Calculated properties

BiIn2SbTe4 (P2/m) by r2SCAN+rVV10 => bulk modulus 39 GPa
trigonal TaBiSrO6 (P-31c) by r2SCAN => bulk modulus 90 GPa
orthorhombic AuMnAgO4 (Imma) by r2SCAN+U => bulk modulus 128 GPa
Rh3InSnS2 (R-3m) by r2SCAN => bulk modulus 118 GPa